{"formula": "CuZn on H-terminated diamond (100)", "xc": "r2SCAN", "interface energy [J/m²]": 1.45}
{"formula": "V on InGaP₂ (001)", "xc": "r2SCAN with HSE06 band edges", "remark": "this method failed a lab check: a barrier's change between two contacts on one III–V crystal; this method failed a lab check: a barrier's change between two nitrides or other such compounds on Si or Ge", "electron barrier [eV]": 0.91, "hole barrier [eV]": 0.82}
{"formula": "ScSi (010)/ZrTe₅ (010) stack", "xc": "r2SCAN+rVV10", "work of separation [J/m²]": 1.01, "shortest distance across [Å]": 2.65, "contact potential [eV]": -1.95}
{"formula": "largely disordered NiZr on amorphous HfO2 with 7 O/nm² between them", "xc": "r2SCAN", "remark": "a learned potential made the glass; this method failed its lab check", "effective work function [eV]": 3.724}
{"formula": "Ni₃Si (110)/LaInO₃ (001) stack", "xc": "r2SCAN+rVV10", "shortest distance across [Å]": 1.83, "interface dipole [eV]": 0.77}
{"formula": "TiAl (101)/Sc₂O₃ (110) stack", "xc": "r2SCAN+rVV10", "spacing [Å]": 1.27}
{"formula": "TiAlN₂ (001) [rock salt (100)]/rhombohedral GeTe (11-20) stack", "xc": "r2SCAN+rVV10", "shortest distance across [Å]": 2.65, "interface dipole [eV]": -2.60}
{"formula": "Ti₂Pd on 6H-SiC (000-1)", "xc": "r2SCAN with HSE06 band edges", "remark": "this method failed its lab check", "electron barrier [eV]": 0.60, "hole barrier [eV]": 2.31}
{"formula": "hexagonal ZnS (0001)A [4H polytype]/SnSb₂Te₄ (0001) junction", "xc": "r2SCAN+rVV10 with HSE06 band edges", "valence offset (film less substrate) [eV]": -1.97, "conduction offset (film less substrate) [eV]": 1.26}
{"formula": "Ti₅Si₃ on Si (110), with interfacial Pt", "xc": "r2SCAN with HSE06 band edges", "remark": "this method failed its lab check", "electron barrier [eV]": 0.71, "hole barrier [eV]": 0.41}
{"formula": "AlB2-type YSi₂ (10-11)/PrB₆ (111) stack", "xc": "r2SCAN+rVV10", "work of separation [J/m²]": 1.33, "shortest distance across [Å]": 2.00, "contact potential [eV]": 0.13}
{"formula": "P63/mmc ZrNi3(10-11) on I41/a CaMoO4(101)", "xc": "r2SCAN+rVV10", "shortest distance across [Å]": 2.01, "interface dipole [eV]": 1.24}
{"formula": "BaSi₆ on Si (100), with interfacial Ga", "xc": "r2SCAN", "interface energy [J/m²]": 0.15}
{"formula": "Ti (0001)/Ta-ended Ta₂N (10−11) stack", "xc": "r2SCAN+rVV10", "remark": "this method failed its lab check", "work of separation [J/m²]": 4.98, "work of adhesion (at most twice the metal's surface energy) [J/m²]": 4.81, "contact angle [degrees]": 0}
{"formula": "VSi₂ on H-terminated diamond (111)", "xc": "r2SCAN with HSE06 band edges", "remark": "this method failed its lab check", "electron barrier [eV]": 4.78, "hole barrier [eV]": 0.52}
{"formula": "interfacial antimony impurity on silicon lattice sites, TiSi(101) on Si(001)", "case": "1.69×10¹⁴ cm⁻²", "xc": "r2SCAN", "remark": "a nearly equal site gives another shift; an idealized interface; this method failed its lab check", "segregation energy (from the interior of Si) [eV]": -0.76, "segregation energy (from the interior of TiSi) [eV]": -1.34, "partition energy (inside TiSi less inside Si) [eV]": 0.58, "shift of the electron barrier (doped less clean) [eV]": -0.34}
{"formula": "Pd₂Si (0001)/Sn (100) stack", "xc": "r2SCAN+rVV10", "work of separation [J/m²]": 2.06, "shortest distance across [Å]": 2.70, "contact potential [eV]": 0.60}
{"formula": "2D heterostructure GaSe/CdPSe₃", "xc": "r2SCAN+rVV10", "binding energy [meV/Å²]": 12.15, "spacing [Å]": 3.582, "interface dipole [eV]": 0.00}
{"formula": "2D heterostructure HfS₃/GeS", "xc": "r2SCAN+rVV10 with HSE06 band edges", "electron barrier from the lower sheet into the upper [eV]": -1.506}
{"formula": "Lu₂Ti₂O₇ (110)/CsCl (110) stack", "xc": "r2SCAN+rVV10", "work of separation [J/m²]": 0.53, "shortest distance across [Å]": 2.61, "interface dipole [eV]": 0.30}
{"formula": "largely disordered Be3Nb on amorphous ZrO2", "xc": "r2SCAN", "remark": "a learned potential made the glass", "work function of the parted electrode [eV]": 4.021, "unrelaxed work of separation [J/m²]": 3.488}
{"formula": "amorphous SiO2/largely crystalline HfO2 with an oxide layer of P, at 3.6×10¹⁴ cations/cm²", "xc": "r2SCAN", "remark": "a learned potential made the glass; this method failed its lab check", "threshold shift [V]": -0.430, "added thickness [Å]": 2.062, "energy per cation from its crystalline oxide [eV]": -0.818}
{"formula": "Ti(0001) on SrF2(111) (fluorite structure)", "xc": "r2SCAN+rVV10", "remark": "this method failed a lab check: a work of adhesion's change between two substrates", "work of separation [J/m²]": 0.79, "work of adhesion (at most twice the metal's surface energy) [J/m²]": 0.79, "contact angle [degrees]": 132}
{"formula": "Tl₃Pd gate electrode on a-Al₂O₃", "xc": "r2SCAN", "remark": "a learned potential made the glass; this method failed a lab check: effective work function on HfO₂", "effective work function [eV]": 3.821}